DFT results

Al2 Co1 Cu1 Ru2 Ti2 [P-4m2, #115] | PBEsol | density of states within about 0.2 eV of the Fermi level: 0.528 states/eV per atom | shear modulus (Hill average): 88.73 GPa | Young's modulus (Hill average): 231.9 GPa | elastic constant C11: 333.0 GPa | elastic constant C12: 111.5 GPa | elastic constant C13: 159.5 GPa
BaCu2Ga [R-3m] | r²SCAN | density of states within about 0.2 eV of the Fermi level: 0.476 states/eV per atom | mean Fermi velocity: 6.018 10⁵ m/s
PtPdSi2 [P21/m], +3.6% biaxial strain in the (010) plane, other dimensions held | SCAN | density of states within about 0.2 eV of the Fermi level: 0.267 states/eV per atom
Fe1 O4 Y2 [I4/mmm, #139] | WC | density of states within about 0.2 eV of the Fermi level: 0.311 states/eV per atom | spin polarisation near the Fermi level: -44.12 % | largest spin moment on one atom: 2.543 μB
Li2 Pt3 Ti1 [Cmmm, #65] | BEEF-vdW | density of states within about 0.2 eV of the Fermi level: 0.319 states/eV per atom
CoPd5 [P-6m2], +1.6% biaxial strain in the (0001) plane, other dimensions held | vdW-DF | density of states within about 0.2 eV of the Fermi level: 1.478 states/eV per atom | spin polarisation near the Fermi level: -37.24 % | largest spin moment on one atom: 2.004 μB
C4 Nb4 V1 [I4/m, #87] | r²SCAN-L | density of states within about 0.2 eV of the Fermi level: 0.444 states/eV per atom
Ni1 Pt1 Ta6 [Pm-3, #200] | r²SCAN+rVV10 | density of states within about 0.2 eV of the Fermi level: 0.951 states/eV per atom
VTiAs2 [Pmc21] | PBEsol | density of states within about 0.2 eV of the Fermi level: 0.754 states/eV per atom | shear modulus (Hill average): 84.33 GPa | Young's modulus (Hill average): 208.4 GPa | Poisson's ratio (Hill average): 0.236 | longitudinal speed of sound in a polycrystal: 6.103 km/s | transverse speed of sound in a polycrystal: 3.589 km/s
Cs2SbF6 [Fm-3m] | r²SCAN+rVV10 (remark: doubtful: the average over energy may be far from the value at the Fermi level itself, and can even change the other way) | density of states within about 0.2 eV of the Fermi level: 0.508 states/eV per atom
B3 Ga1 P2 Sb2 [Amm2, #38] | HISS | density of states within about 0.2 eV of the Fermi level: 0.033 states/eV per atom
Ru2NiSi2 [I4mm] | LDA (remark: doubtful: the average over energy may be far from the value at the Fermi level itself, and can even change the other way) | density of states within about 0.2 eV of the Fermi level: 0.805 states/eV per atom